{"formula": "surface step Al(CH3)2Cl2* + TaCl4* → Ta(CH3)Cl4* + Al(CH3)Cl2* on the aluminum-terminated (110) face of Al3Ta", "xc": "harmonic transition-state theory on optB88-vdW//rev-vdW-DF2", "remark": "the same calculation in rev-vdW-DF2 missed its lab check on barriers; the program warned about an electronic state; the saddle is only one stage's, and another may be higher; DFT didn't follow the whole path; further bonds break past the saddle", "log10 of the forward rate constant in s⁻¹ (200 °C, per site at unit coverages)": -12.4, "log10 of the forward rate constant in s⁻¹ (300 °C, per site at unit coverages)": -8.3, "log10 of the forward rate constant in s⁻¹ (400 °C, per site at unit coverages)": -5.4}
{"formula": "reaction Ir(EtCp)(cod)* → Ir(cyclo[C(CHCH3)CHCHCHCH])(cod)* + H* on Ir(111) precovered with 1.2 (EtCp) per nm²", "case": "1.61 nm² cell, cod: 1,5-cyclooctadiene", "xc": "harmonic transition-state theory on optB88-vdW//rev-vdW-DF2", "remark": "the same calculation in rev-vdW-DF2 missed its lab check on clean surfaces' barriers; the barrier may be too high, as the path starts above the reactants' lowest state; may be too fast, as any rise to the separated fragments isn't counted", "log10 of the forward rate constant in s⁻¹ (200 °C)": 1.7, "log10 of the forward rate constant in s⁻¹ (300 °C)": 3.5, "log10 of the forward rate constant in s⁻¹ (400 °C)": 4.8}
{"formula": "H-elimination step cyclo[CH(CH2CH3)CH2CH2CH2CH2]* → cyclo[C(CH2CH3)CH2CH2CH2CH2]* + H* on an Co(0001) slab", "xc": "harmonic transition-state theory on RPBE//rev-vdW-DF2", "remark": "the reactant is unbound in this method, so this means little", "log10 of the forward rate constant in s⁻¹ (200 °C)": -3.9, "log10 of the forward rate constant in s⁻¹ (300 °C)": -1.2, "log10 of the forward rate constant in s⁻¹ (400 °C)": 0.8}
{"formula": "SiIOH* → SiOH* + I* on the Si-terminated Mo3Si(110) surface", "xc": "harmonic transition-state theory on rev-vdW-DF2", "remark": "this method missed its lab check on barriers", "log10 of the forward rate constant in s⁻¹ (200 °C)": 11.5, "log10 of the forward rate constant in s⁻¹ (300 °C)": 11.7, "log10 of the forward rate constant in s⁻¹ (400 °C)": 11.9, "log10 of the backward rate constant in s⁻¹ (300 °C, per site at unit coverages)": 10.9}